Computed values

Q: What does r2SCAN+rVV10 give for magnesium- and oxygen-doped cubic rocksalt Al₀.₆₇Sc₀.₃₃N (2.08% of cation sites and 2.08% of anion sites, respectively) (σ = 0, single SQS configuration, Al₃₁Sc₁₆MgN₄₇O) (remark: this method missed its lab check)?
A: The E − Ewz is 94.0 meV per formula unit.

Task: estimate the DFT-LDA result for cubic rocksalt (B1) Al₀.₆₇Sc₀.₃₃N with 2.08% boron substitution on the cation sublattice (σ = 0, single SQS configuration, Al₃₁Sc₁₆BN₄₈) (remark: the same calculation in r2SCAN+rVV10 missed its lab check).
Answer: E − Ewz 17.0 meV per formula unit

Task: estimate the r2SCAN+rVV10 result for zinc blende GaN co-doped with 8.33% Zn and 8.33% Zr on the cation sites (σ = 0, single SQS configuration, Ga₄₀Zn₄Zr₄N₄₈) (remark: not checked against measurements).
Answer: E − Ewz 9.7 meV per formula unit

Q: What does r2SCAN meta-GGA give for cubic rocksalt (B1) AlN with 16.7% indium substitution on the cation sublattice (σ = 0, single SQS configuration, Al₄₀In₈N₄₈) (remark: the same calculation in r2SCAN+rVV10 missed its lab check)?
A: The E − Ewz is 532.7 meV per formula unit.

Q: What does r2SCAN+rVV10 give for rock salt GaN with Ca on 12.5% of the cation sites and Hf on 12.5% of the cation sites (stress-free, one quasi-random Ga36Ca6Hf6N48 cell) (remark: this method missed its lab check)?
A: The E − Ewz is 463.8 meV per formula unit.

Q: What does HSE06 on r2SCAN+rVV10 geometries give for layered hexagonal ZnO alloyed with Cd (8.33% of the cation sublattice), flat layers imposed (σ = 0, single SQS configuration, Zn₄₄Cd₄O₄₈) (remark: not checked against measurements)?
A: The E − Ewz is 128.4 meV per formula unit.

Task: estimate the r2SCAN meta-GGA result for anion-substituted rock-salt AlN with O on 12.5% of the anion sublattice and compensating vacancies on 4.17% of the cation sublattice (unstrained Al₄₆N₄₂O₆ supercell) (remark: the same calculation in r2SCAN+rVV10 missed its lab check).
Answer: E − Ewz 300.4 meV per formula unit

Q: What does DFT-LDA give for layered hexagonal Al₀.₆₇Sc₀.₃₃N alloyed with Gd (4.17% of the cation sublattice), flat layers imposed (σ = 0, single SQS configuration, Al₃₀Sc₁₆Gd₂N₄₈) (remark: not checked against measurements)?
A: The E − Ewz is 53.8 meV per formula unit.